Calculated properties

With r2SCAN meta-GGA, we obtain for LuScTi$_{4}$Co$_{6}$ (I4/mmm, no. 139) a density of states within about 0.4 eV of the Fermi energy of 0.437 states/eV per atom, a spin polarisation near the Fermi level of 63.08 % and a largest atomic spin magnetic moment of 1.326 μ_B.
Calculations on Rh$_{2}$CuGa (Fm$\bar{3}$m, no. 225) with HSE06 hybrid DFT yield a density of states within about 0.2 eV of the Fermi energy of 0.459 states/eV per atom and a Fermi velocity averaged over the Fermi surface of 7.394 10⁵ m/s.
With r2SCAN+D3(BJ)+SOC, we obtain for AgSn$_{4}$ (Ccce, no. 68) a V/N of 25.2 A^3/atom.
Calculations on LaRh$_{2}$AsP (I4mm, no. 107) with WC yield a density of states within about 0.2 eV of the Fermi energy of 0.789 states/eV per atom.
Calculations on WPtCuZn (F$\bar{4}$3m, no. 216) with GAM (remark: without LO-TO splitting) yield a top zone-centre optical mode of 204 cm^-1.
Calculations on ZnTlAlSe$_{3}$Te (P1, no. 1) with B3LYP yield a V/N of 29.8 A^3/atom.
Calculations on Ca$_{2}$TeH$_{2}$ (I4/mmm, no. 139) with DFT (PBEsol) yield a bulk modulus B of 46 GPa.
Calculations on pseudobrookite-type Sc$_{2}$TiO$_{5}$ with r2SCAN meta-GGA yield a lowest ω$_{opt}$(Γ) (< 0 if imaginary) of 102.7 cm^-1, a κ$_{l}$,avg (300 K) of 9.063 W/mK and a mean κ$_{lat}$ of the monoisotopic crystal at room temperature of 9.076 W/mK.
Calculations on YZr2Pt2Rh (I4mm) with DFT-LDA (remark: doubtful: it includes the strain energy of another functional's geometry) yield a ΔE$_{f}$ of -0.95 eV atom⁻¹.
With DFT (PBEsol), we obtain for BaMgF4 (Cmcm) a ΔE$_{f}$ of -3.71 eV atom⁻¹.
With DFT (PBEsol), we obtain for SrMgO$_{2}$ (P4/nmm, no. 129) (remark: without LO-TO splitting) a top zone-centre optical mode of 623 cm^-1.
With TM, we obtain for alpha-PbO2-type GeO$_{2}$ (Pbcn, no. 60) a calculated smallest valence-to-conduction band gap at the same k-point of 2.058 eV. In the lab, GeO2 (rutile, P42/mnm) shows a band gap of 4.68 eV.
With r2SCAN meta-GGA, we obtain for ZrVAg (P4/nmm) a ΔE$_{f}$ of 0.00 eV atom⁻¹.
With r2SCAN meta-GGA, we obtain for CsLiMgO2 (C2/m) a lowest ω$_{opt}$(Γ) (< 0 if imaginary) of 37.09 cm^-1.
With r2SCAN meta-GGA, we obtain for HfTiAl6 (P4/mmm) a calculated band-gap energy of 0.00 eV.
Calculations on LiScAuAl (F$\bar{4}$3m, no. 216) with PET-MAD-S 1.6 (machine-learned potential) yield a G$_{VRH}$ of 47.68 GPa, a Young's modulus (Voigt–Reuss–Hill average) of 121.5 GPa, an elastic constant C$_{11}$ of 126.5 GPa, an elastic constant C$_{12}$ of 71.60 GPa, an elastic constant C$_{44}$ of 69.03 GPa and a Poisson's ratio (Voigt–Reuss–Hill average) of 0.275.
Calculations on MgHfO3 (R-3) with HLE17 (remark: doubtful) yield a conduction-band effective mass of 2.54 m_e.
With HSE06 hybrid DFT, we obtain for NiAu$_{2}$In$_{4}$ (R$\bar{3}$m, no. 166) a V/N of 21.5 A^3/atom.
With DFT (PBEsol), we obtain for WC-type MoN (P-6m2) (remark: without LO-TO splitting) a top zone-centre optical mode of 512 cm^-1.
With r2SCAN meta-GGA, we obtain for KZrAsO$_{5}$ (C2/c, no. 15) a conduction-band effective mass of 0.62 m_e.
With MACE-MPA-0 (machine-learned potential), we obtain for Pt$_{3}$Zn$_{5}$ (Cmmm, no. 65) a V/N of 14.6 A^3/atom.
With DFT (PBEsol), we obtain for PdNi$_{2}$InSb (P3m1, no. 156) a lowest ω$_{opt}$(Γ) (< 0 if imaginary) of 88.91 cm^-1.
With HISS, we obtain for KNa$_{2}$BiBr$_{6}$ (R3, no. 146) (+1.6% biaxial strain parallel to (0001)) a lowest ω$_{opt}$(Γ) (< 0 if imaginary) of 43.62 cm^-1.
Calculations on zincblende BeSe (F$\bar{4}$3m, no. 216) (+1% biaxial strain in (001), no Poisson relaxation) with DFT (PBEsol) yield a static dielectric constant ε$_{0}$ of 7.8.
With HSE06+D3(BJ), we obtain for In3GaSe3S (R3m) (at 1 GPa) (remark: without LO-TO splitting) a top zone-centre optical mode of 292 cm^-1.
Calculations on Rb$_{2}$NaCaF$_{6}$ (Fm$\bar{3}$m, no. 225) (under 12 GPa pressure) with r2SCAN meta-GGA yield a V/N of 14.2 A^3/atom.
With DFT-LDA, we obtain for ordered Ge$_{0.4}$Si$_{0.6}$ (Imma, no. 74) a calculated smallest valence-to-conduction band gap at the same k-point of 0.306 eV.
Calculations on AgTaWMo (Pmmm, no. 47) with r2SCAN meta-GGA yield a ΔE$_{f}$ of 0.40 eV atom⁻¹.
Calculations on MgCdZnO3 (P-3m1) (-3% uniaxial strain along [0001]) with r2SCAN meta-GGA yield a lowest ω$_{opt}$(Γ) (< 0 if imaginary) of 65.27 cm^-1, a one-third of the trace of the high-frequency dielectric tensor of 4.401 and a zero-frequency electronic refractive index (directional average) of 2.098.
With DFT (PBEsol), we obtain for Sr$_{3}$YSi$_{4}$ (Cm, no. 8) a calculated band-gap energy of 0.00 eV.
Calculations on Hf3V3C5N (P4/mmm) with HSE06 hybrid DFT yield a density of states within about 0.4 eV of the Fermi energy of 0.252 states/eV per atom and a largest atomic spin magnetic moment of 1.151 μ_B.
With DFT (PBEsol), we obtain for Rb$_{2}$BiIO$_{6}$ (Fm$\bar{3}$m, no. 225) (remark: doubtful) a static dielectric constant ε$_{0}$ of 31.8.